DFT results

[HSE06 hybrid DFT] CsYIn2Cl6 (space group #146), neutral Y-on-In antisite (YIn) (site 2 of 2), 30-atom cell: theoretical width of the largest electronic gap close to E_F = 2.502 eV, theoretical E_gap (HOMO-LUMO) = 0.864 eV, M_tot per cell = 2 μB, largest single-site spin moment (m_max) = 0.583 μB
[WC] Ti2NbPd8 (space group #12), (1 0 0) slab, 13.2 Å film (remark: doubtful: it includes the strain energy of another functional's geometry): surface energy σ = 2.21 J m⁻²
[TM] Co2Al5 (space group #194), vanadium substituting for Al (next to 6 Al and 6 Co), 1 in 20: DOS within ~0.4 eV of E_F = 0.348 states/eV per atom
[DFT-LDA] KZnP (space group #194), (11-20) slab, 8.1 Å film: ionisation energy = 4.04 eV
[HSE06 hybrid DFT] VHf2NbC4 (space group #2), B substituting for C (B_C) (next to 3 Hf, 1 Nb and 2 V), 1 in 16: DOS within ~0.4 eV of E_F = 0.297 states/eV per atom
[HSE06 hybrid DFT] ScHfAg (space group #62), (1 0 0) slab, 9.5 Å film (remark: doubtful: it includes the strain energy of another functional's geometry): surface energy σ = 1.57 J m⁻²
[r2SCAN meta-GGA] Hf3Al2 (space group P42/mnm), (100) surface, 7.5 Å film: theoretical E_g = 0.00 eV
[SevenNet-l3i5 (machine-learned potential)] rock-salt strontium oxide, Ag substituting for Sr (AgSr), 1 in 16: substitution energy = 5.26 eV